Computed values

Calculations on Cs2KLa3Te5Se (No. 1) with HISS+SOC (remark: doubtful: it includes the strain energy of another functional's geometry) yield a mixing enthalpy with respect to C2/m Cs2KLa3Te6 and C2/m Cs2KLa3Se6 of 4.515 meV per atom.